Al3Cd gate electrode on a-Al2O3 by r²SCAN (remark: a learned potential made the glass) => vacuum WF of the gate electrode with the dielectric removed 4.12 eV, unrelaxed work of adhesion 1.34 J/m^2
AuCa on amorphous Al2O3 by r²SCAN (remark: a learned potential made the glass) => vacuum WF of the gate electrode with the dielectric removed 2.72 eV, unrelaxed work of adhesion 2.04 J/m^2